Compound; Symmetry; Case; Functional; Remark; Result
TiVCoAl; F-43m; (110)-oriented surface, 6.3 Å slab; r2SCAN; doubtful; "⟨dNN⟩ 2.518 Å; slab thickness d between the centres of the outermost atoms 4.499 Å; closest atom–atom distance 2.419 Å"
ScSbSe2Te; -; sheet; AM05; doubtful; ionisation energy 4.69 eV
alpha-PbO2-type GeO₂; Pbcn; Na substitutional on Ge, site fraction 1/16; r2SCAN; -; "total spin moment per cell 3 Bohr magnetons; largest local magnetic moment (spin contribution) 0.581 Bohr magnetons"
AgZnInTe₃; Cm; -; PET-OMat-S (machine-learned potential); -; min. optical phonon freq. at Γ (imag. as negative) 29.54 cm-1
WAlO₄; Cmmm; Si substitutional on O (next to 1 Al and 2 W), 6.25% Si-doped; HSE06; doubtful: the average over energy may be far from the value at the Fermi level itself, and can even change the other way; DOS near EF (about ±0.4 eV) 0.003 states/eV per atom
LuCuIn; P31m; Ca substitutional on Lu, site fraction 1/9; PBEsol; -; DOS near EF (about ±0.4 eV) 0.427 states/eV per atom
ScZn₂; P-62m; -; vdW-DF3-opt2; -; DOS near EF (about ±0.4 eV) 0.558 states/eV per atom
HgGa₂S₂Se₂; P1; Cd substitutional on Hg, site fraction 1/5; DD-r²SCANH; -; "calculated largest energy gap near the Fermi level 2.566 eV; calculated energy gap between occupied and unoccupied states 2.566 eV"